Calculations on CuPbPr (P6<sub>3</sub>/mmc) with DFT-r2SCAN yield a reflectance dip wavelength of 460 nm and a reflectivity at the bottom of the spectral dip of 38 %.
Calculations on Au<sub>3</sub>NiSc<sub>4</sub> (P4/mmm) with DFT-r2SCAN yield a plasma frequency of 5.62 eV, an rms Fermi velocity ⟨v_F²⟩^(1/2) of 6.01 ×10⁵ m/s, a resistivity–mean free path product (ρλ) of 9.78 ×10⁻¹⁶ Ω m², a min. plasma freq. of 5.58 eV, a plasma frequency along the direction where it is highest of 5.64 eV and a product of bulk resistivity and mean free path (ρ<sub>0λ</sub>) along the optimal axis of 9.29 ×10⁻¹⁶ Ω m².
Calculations on TaMoB3 (Cmcm) with DFT-r2SCAN yield a mean Bader charge on tantalum atoms of 1.58 e, a mean Bader charge on molybdenum atoms of 0.74 e and a mean Bader charge on boron atoms of -0.77 e.
Calculations on LaS<sub>4</sub>SrY<sub>2</sub> (P2/m) with DFT-r2SCAN yield a C<sub>abs</sub>/V of a small sphere in water (400–700 nm) of 45 μm²/μm³ and a C<sub>abs</sub>/V of a small sphere in water (700–1350 nm) of 13 μm²/μm³.
With r2SCAN+rVV10, we obtain for As<sub>2</sub>Sn (Pa-3) a R at λ = 450 nm of 53 %, a R at λ = 550 nm of 52 %, a R at λ = 633 nm of 52 % and a R at λ = 650 nm of 53 %.
With DFT-r2SCAN, we obtain for CIr<sub>2</sub>Rh<sub>4</sub>Sc<sub>2</sub> (I4/mmm) a DOS at the Fermi level of 0.48 per eV per atom.
With DFT-r2SCAN, we obtain for CoCrMn<sub>2</sub> (P4/mmm) an ε<sub>2</sub>^inter(3 eV) of 21 and an ε<sub>2</sub>^inter(5 eV) of 8.7.
Calculations on CaBi2O5 (Cmcm) with DFT-r2SCAN yield a plasma frequency of 2.96 eV, an rms Fermi velocity ⟨v_F²⟩^(1/2) of 4.68 ×10⁵ m/s, a resistivity–mean free path product (ρλ) of 28.4 ×10⁻¹⁶ Ω m², a min. plasma freq. of 0.69 eV, a plasma frequency along the direction where it is highest of 4.56 eV and a product of bulk resistivity and mean free path (ρ<sub>0λ</sub>) along the optimal axis of 13.3 ×10⁻¹⁶ Ω m².